DFT results

compound	case	theory	remark	frequency below which phonons carry 50% of the heat [THz]	phonon mean free path at 50% cumulative thermal conductivity [nm]
alpha-aluminium oxide	substitutional niobium on the aluminum site, within the relaxation time approximation at 300 K, 1 × 10^20 defects per cm^3, each with charge -1 and 3 unpaired electrons, no scattering by free carriers	PBEsol (partly with r2SCAN force constants) + T-matrix and Boltzmann transport	the same calculation in r2SCAN missed its lab check on dopants that give free carriers; the defect's scattering is probably a little low; leaves out scattering by the defect's spin or reorientation	3.9	37